DFT results

Q: What does DFT (PBEsol) give for a two-dimensional structure of WMoSe4?
A: The VBM depth below vacuum is 5.28 eV.

Task: estimate the optB88-vdW result for a two-dimensional structure of W2TeSe3 (remark: doubtful).
Answer: VBM depth below vacuum 5.29 eV

Q: What does r2SCAN+D3(BJ) give for a two-dimensional structure of Bi2Te2Se?
A: The VBM depth below vacuum is 5.63 eV.

Task: estimate the DFT (PBEsol) result for a two-dimensional structure of MnNi2Cl6.
Answer: VBM depth below vacuum 5.94 eV

Q: What does DFT (PBE) give for a two-dimensional structure of W3S4Se2 (+1.5% uniaxial strain along the shortest lattice vector) (remark: doubtful)?
A: The VBM depth below vacuum is 5.18 eV.

Task: estimate the HSE06 hybrid DFT result for a two-dimensional structure of AlPN2.
Answer: VBM depth below vacuum 6.72 eV

Task: estimate the DFT (PBE) result for a two-dimensional structure of GST-124 (GeSb2Te4) (ε_biax = +2% in plane) (remark: doubtful).
Answer: VBM depth below vacuum 4.69 eV

Q: What does DFT (PBEsol) give for a two-dimensional structure of Hf4TiSe10?
A: The VBM depth below vacuum is 5.32 eV.

Task: estimate the DFT (PBE) result for a two-dimensional structure of cadmium(II) fluoride (CdF2) (+1.6% uniaxial strain along the shortest lattice vector).
Answer: VBM depth below vacuum 8.73 eV

Q: What does r2SCAN meta-GGA give for a two-dimensional structure of gallium(II) selenide (GaSe)?
A: The VBM depth below vacuum is 6.07 eV.

Task: estimate the HSEsol result for a two-dimensional structure of AgBiPCl (ε_biax = +1% in plane) (remark: doubtful).
Answer: VBM depth below vacuum 4.60 eV

Task: estimate the revPBE result for a two-dimensional structure of InSbSeTe2 (remark: doubtful).
Answer: VBM depth below vacuum 5.56 eV

Task: estimate the HSE06 hybrid DFT result for a two-dimensional structure of WSeTe (remark: doubtful).
Answer: VBM depth below vacuum 4.93 eV

Q: What does DFT (PBE) give for a two-dimensional structure of SnBiSbTe4?
A: The VBM depth below vacuum is 5.05 eV.

Q: What does HSE06@PBE give for a two-dimensional structure of Zn2PBr (-1.5% uniaxial strain along the shortest lattice vector) (remark: doubtful)?
A: The VBM depth below vacuum is 4.72 eV.

Q: What does PBE+D3(BJ)+SOC give for a two-dimensional structure of indium(II) sulfide (InS) (uniaxial Δa/a_0 = +2.4% at fixed transverse dimensions, with a the shortest lattice vector)?
A: The VBM depth below vacuum is 6.23 eV.